{"formula": "hydroxylated monoclinic HfO2(-111), with 2.3 terminal OH and 2.3 bridging OH per nm²", "case": "band of the bend of OH bonded to two Hf (the 3rd highest in wavenumber of 7 such; 2 modes per cell) at the reacting site before the step O-H* + O-Hf(OH)3* → (O)2Hf(OH)2* + H2O (earlier: HfCl4 binds at O-H and loses Cl as HCl, then H2O replaces the grafted group's Cl with OH, releasing HCl (three times)), 1.3 nm² cell", "xc": "DFT-PBEsol", "remark": "not checked against measurements", "infrared intensity (per cell, field normal to the surface) [km/mol]": 73}
{"formula": "zinc-blende phase of Al0.75Sc0.25N in which calcium substitutes for 4.17% of the cations and oxygen for 4.17% of the anions", "case": "fully relaxed, single Al34Sc12Ca2N46O2 SQS", "xc": "HSE06 on r2SCAN+rVV10 geometries", "remark": "this method missed its lab check", "theoretical band gap (counting any defect levels) [eV]": 3.68}
{"formula": "amorphous In-Zn oxide (In:Zn = 1:3)", "case": "O atom (neighbours Zn at 1.98 Å (which has 4 O), Zn at 2.04 Å (4 O), In at 2.20 Å (6 O), In at 2.24 Å (5 O)), defect-free, quenched sample 6, 1 eV broadening, energy scale calibrated to ZnO's measured peak", "xc": "r2SCAN with half a core hole", "remark": "such values missed their lab check; a learned potential made the glass", "onset of the O K-edge absorption (where the cross-section reaches 0.25 Mb) [eV]": 531.49, "centroid of the O K-edge absorption (over 528 to 548 eV) [eV]": 538.43, "peak energy of the O K-edge absorption (1st of 2 peaks) [eV]": 533.3, "peak energy of the O K-edge absorption (2nd of 2 peaks) [eV]": 536.9}
{"formula": "the gas-phase abstraction SiH2Cl2 + Br → SiHCl2 + HBr", "xc": "ωB97X-D3(BJ)", "Si-H distance (reacting bond in the first reactant) [Å]": 1.47, "Si-H Mayer bond order (reacting bond in the first reactant)": 0.94, "Hirshfeld charge on the Si in the first reactant [e]": 0.35}